## InAlSb (In fraction 0.6875)/InGaSb (In fraction 0.625) grown on In₀.₉₃₇₅Al₀.₀₆₂₅Sb(001)
HSE06 with spin–orbit coupling results
remark: a layer has next to no gap
band offset CBM(In₀.₆₂₅Ga₀.₃₇₅Sb) − CBM(In₀.₆₈₇₅Al₀.₃₁₂₅Sb): -0.428 eV
band offset VBM(In₀.₆₈₇₅Al₀.₃₁₂₅Sb) − VBM(In₀.₆₂₅Ga₀.₃₇₅Sb): -0.159 eV
calculated bandgap of In₀.₆₈₇₅Al₀.₃₁₂₅Sb: 0.489 eV
calculated bandgap of In₀.₆₂₅Ga₀.₃₇₅Sb: -0.0970 eV

## Al₀.₃₇₅Ga₀.₆₂₅As₀.₀₆₂₅Sb₀.₉₃₇₅/InAs grown on GaSb(001)
HSE06 with spin–orbit coupling results
band offset CBM(InAs) − CBM(Al₀.₃₇₅Ga₀.₆₂₅As₀.₀₆₂₅Sb₀.₉₃₇₅): -1.16 eV
band offset VBM(Al₀.₃₇₅Ga₀.₆₂₅As₀.₀₆₂₅Sb₀.₉₃₇₅) − VBM(InAs): 0.410 eV
calculated bandgap of Al₀.₃₇₅Ga₀.₆₂₅As₀.₀₆₂₅Sb₀.₉₃₇₅: 1.01 eV
calculated bandgap of InAs: 0.263 eV

## InAlAs (In fraction 0.75)/InP grown on InP(001)
HSE06 with spin–orbit coupling results
band offset CBM(InP) − CBM(In₀.₇₅Al₀.₂₅As): 0.122 eV
band offset VBM(In₀.₇₅Al₀.₂₅As) − VBM(InP): 0.400 eV
calculated bandgap of In₀.₇₅Al₀.₂₅As: 0.863 eV
calculated bandgap of InP: 1.38 eV

## β-AlIn0.25Ga0.75O3/β-Al0.5Ga1.5O3 on β-Al0.75Ga1.25O3(−201)
a dielectric-dependent hybrid with spin–orbit coupling results
band offset CBM(β-Al₀.₅Ga₁.₅O₃) − CBM(β-AlIn₀.₂₅Ga₀.₇₅O₃): -0.259 eV
calculated bandgap of β-AlIn₀.₂₅Ga₀.₇₅O₃: 5.83 eV
calculated bandgap of β-Al₀.₅Ga₁.₅O₃: 5.61 eV

## AlP/InAlP (In fraction 0.25) grown on In₀.₂₅Al₀.₇₅P(001)
HSE06 with spin–orbit coupling results
band offset CBM(In₀.₂₅Al₀.₇₅P) − CBM(AlP): 0.240 eV
band offset VBM(AlP) − VBM(In₀.₂₅Al₀.₇₅P): -0.0885 eV
calculated bandgap of AlP: 2.04 eV
calculated bandgap of In₀.₂₅Al₀.₇₅P: 2.20 eV

## InAsP (P fraction 0.3125)/InAsP (P fraction 0.875) grown on InAs₀.₅P₀.₅(110)
HSE06 with spin–orbit coupling results
band offset CBM(InAs₀.₁₂₅P₀.₈₇₅) − CBM(InAs₀.₆₈₇₅P₀.₃₁₂₅): 0.170 eV
band offset VBM(InAs₀.₆₈₇₅P₀.₃₁₂₅) − VBM(InAs₀.₁₂₅P₀.₈₇₅): 0.251 eV
calculated bandgap of InAs₀.₆₈₇₅P₀.₃₁₂₅: 0.630 eV
calculated bandgap of InAs₀.₁₂₅P₀.₈₇₅: 1.05 eV

## GaAsP (P fraction 0.625)/AlAsP (P fraction 0.5) grown on AlAs₀.₃₇₅P₀.₆₂₅(110)
HSE06 with spin–orbit coupling results
band offset CBM(AlAs₀.₅P₀.₅) − CBM(GaAs₀.₃₇₅P₀.₆₂₅): -0.540 eV
band offset VBM(GaAs₀.₃₇₅P₀.₆₂₅) − VBM(AlAs₀.₅P₀.₅): 0.515 eV
calculated bandgap of GaAs₀.₃₇₅P₀.₆₂₅: 2.04 eV
calculated bandgap of AlAs₀.₅P₀.₅: 2.02 eV

## AlAsSb (Sb fraction 0.375)/Al₀.₅Ga₀.₅As₀.₆₂₅Sb₀.₃₇₅ grown on GaAs₀.₆₂₅Sb₀.₃₇₅(001)
HSE06 with spin–orbit coupling results
band offset CBM(Al₀.₅Ga₀.₅As₀.₆₂₅Sb₀.₃₇₅) − CBM(AlAs₀.₆₂₅Sb₀.₃₇₅): 0.124 eV
band offset VBM(AlAs₀.₆₂₅Sb₀.₃₇₅) − VBM(Al₀.₅Ga₀.₅As₀.₆₂₅Sb₀.₃₇₅): -0.201 eV
calculated bandgap of AlAs₀.₆₂₅Sb₀.₃₇₅: 1.47 eV
calculated bandgap of Al₀.₅Ga₀.₅As₀.₆₂₅Sb₀.₃₇₅: 1.39 eV

## β-AlIn0.5Ga0.5O3/β-Al0.75In0.5Ga0.75O3 on β-In0.5Ga1.5O3(010)
a dielectric-dependent hybrid with spin–orbit coupling results
band offset CBM(β-Al₀.₇₅In₀.₅Ga₀.₇₅O₃) − CBM(β-AlIn₀.₅Ga₀.₅O₃): -0.0787 eV
calculated bandgap of β-AlIn₀.₅Ga₀.₅O₃: 5.00 eV
calculated bandgap of β-Al₀.₇₅In₀.₅Ga₀.₇₅O₃: 4.87 eV

## Ba₀.₅Pb₀.₅Hf₀.₇₅Ti₀.₂₅O₃/LaScO₃ grown on KNbO₃(001)
a dielectric-dependent hybrid with spin–orbit coupling results
remark: this method failed a lab check: barrier for electrons
band offset CBM(LaScO₃) − CBM(Ba₀.₅Pb₀.₅Hf₀.₇₅Ti₀.₂₅O₃): 1.79 eV

## GaSb/In0.75Ga0.25As0.8125Sb0.1875 on GaSb(001)
HSE06 with spin–orbit coupling results
band offset CBM(In₀.₇₅Ga₀.₂₅As₀.₈₁₂₅Sb₀.₁₈₇₅) − CBM(GaSb): -0.807 eV
band offset VBM(GaSb) − VBM(In₀.₇₅Ga₀.₂₅As₀.₈₁₂₅Sb₀.₁₈₇₅): 0.346 eV
calculated bandgap of GaSb: 0.589 eV
calculated bandgap of In₀.₇₅Ga₀.₂₅As₀.₈₁₂₅Sb₀.₁₈₇₅: 0.128 eV

## ZnCdSe (Zn fraction 0.4375)/Cd₀.₀₆₂₅Mg₀.₉₃₇₅S₀.₆₈₇₅Se₀.₃₁₂₅ grown on Zn₀.₃₇₅Cd₀.₆₂₅Se(001)
HSE06 with spin–orbit coupling results
band offset CBM(Cd₀.₀₆₂₅Mg₀.₉₃₇₅S₀.₆₈₇₅Se₀.₃₁₂₅) − CBM(Zn₀.₄₃₇₅Cd₀.₅₆₂₅Se): 1.01 eV
band offset VBM(Zn₀.₄₃₇₅Cd₀.₅₆₂₅Se) − VBM(Cd₀.₀₆₂₅Mg₀.₉₃₇₅S₀.₆₈₇₅Se₀.₃₁₂₅): 0.959 eV
calculated bandgap of Zn₀.₄₃₇₅Cd₀.₅₆₂₅Se: 1.67 eV
calculated bandgap of Cd₀.₀₆₂₅Mg₀.₉₃₇₅S₀.₆₈₇₅Se₀.₃₁₂₅: 3.64 eV

## In₀.₁₈₇₅Ga₀.₈₁₂₅As₀.₁₈₇₅P₀.₈₁₂₅/GaAsP (P fraction 0.1875) grown on GaAs(001)
HSE06 with spin–orbit coupling results
band offset CBM(GaAs₀.₈₁₂₅P₀.₁₈₇₅) − CBM(In₀.₁₈₇₅Ga₀.₈₁₂₅As₀.₁₈₇₅P₀.₈₁₂₅): -0.175 eV
band offset VBM(In₀.₁₈₇₅Ga₀.₈₁₂₅As₀.₁₈₇₅P₀.₈₁₂₅) − VBM(GaAs₀.₈₁₂₅P₀.₁₈₇₅): -0.232 eV
calculated bandgap of In₀.₁₈₇₅Ga₀.₈₁₂₅As₀.₁₈₇₅P₀.₈₁₂₅: 1.87 eV
calculated bandgap of GaAs₀.₈₁₂₅P₀.₁₈₇₅: 1.46 eV

## KTaO₃/KNbO₃ grown on SrTiO₃(001)
a dielectric-dependent hybrid with spin–orbit coupling results
remark: this method failed a lab check: barrier for electrons
band offset CBM(KNbO₃) − CBM(KTaO₃): -0.672 eV

## ZnCdSe (Zn fraction 0.375)/Cd₀.₄₃₇₅Mg₀.₅₆₂₅S₀.₄₃₇₅Se₀.₁₂₅Te₀.₄₃₇₅ grown on InP(001)
HSE06 with spin–orbit coupling results
band offset CBM(Cd₀.₄₃₇₅Mg₀.₅₆₂₅S₀.₄₃₇₅Se₀.₁₂₅Te₀.₄₃₇₅) − CBM(Zn₀.₃₇₅Cd₀.₆₂₅Se): 0.599 eV
calculated bandgap of Zn₀.₃₇₅Cd₀.₆₂₅Se: 1.62 eV
calculated bandgap of Cd₀.₄₃₇₅Mg₀.₅₆₂₅S₀.₄₃₇₅Se₀.₁₂₅Te₀.₄₃₇₅: 1.87 eV

## AlGaAs (Al fraction 0.1875)/Al₀.₈₁₂₅Ga₀.₁₈₇₅As₀.₆₂₅Sb₀.₃₇₅ grown on GaAs(001)
HSE06 with spin–orbit coupling results
band offset CBM(Al₀.₈₁₂₅Ga₀.₁₈₇₅As₀.₆₂₅Sb₀.₃₇₅) − CBM(Al₀.₁₈₇₅Ga₀.₈₁₂₅As): 0.0308 eV
band offset VBM(Al₀.₁₈₇₅Ga₀.₈₁₂₅As) − VBM(Al₀.₈₁₂₅Ga₀.₁₈₇₅As₀.₆₂₅Sb₀.₃₇₅): -0.330 eV
calculated bandgap of Al₀.₁₈₇₅Ga₀.₈₁₂₅As: 1.53 eV
calculated bandgap of Al₀.₈₁₂₅Ga₀.₁₈₇₅As₀.₆₂₅Sb₀.₃₇₅: 1.23 eV